Computed values

Calculations on a short-circuited capacitor of tetragonal P4mm PbZr0.5Ti0.5O3(001) with Ni-terminated NiAl(001) electrodes (17 cation planes thick, ending in (Zr,Ti)O2, ordered alloy, CsCl-type NiAl strained to fit the film, abrupt single-domain model, at the interface that the polarization points toward) with r2SCAN+rVV10 (remark: not checked against measurements) yield an areal density of O(film)–Ni(electrode) contacts of 12.6 per nm², a shortest contact distance between film O and electrode Ni atoms of 2.01 Å, a ⟨d⟩ of O(film)–Ni(electrode) contacts of 2.01 Å, an areal density of Ti(film)–Ni(electrode) contacts of 12.6 per nm², a shortest contact distance between film Ti and electrode Ni atoms of 2.63 Å and a ⟨d⟩ of Ti(film)–Ni(electrode) contacts of 2.63 Å.